First-principles data

the aqueous cleavage of the Si-H bond of SiH2(SiH3)-H (a cluster model of silicon) by NH2O⁻, 3 further explicit waters, etchant at 1 mol/L, associative path by DLPNO-CCSD(T)/CBS//B3LYP-D4 plus ωB97M-V/SMD solvation (remark: this method missed its lab check) → Gibbs energy of the reactant complex relative to the separated reactants (25 °C) 24.6 kJ/mol, Gibbs energy of the first transition state relative to the separated reactants (Si-O forms, 25 °C) 33.5 kJ/mol, Gibbs energy of the intermediate relative to the separated reactants (adduct, 25 °C) 10.2 kJ/mol, Gibbs energy of the second transition state relative to the separated reactants (Si-H breaks and H transfer, 25 °C) 78.0 kJ/mol, Gibbs energy of the product complex relative to the separated reactants (25 °C) -53.4 kJ/mol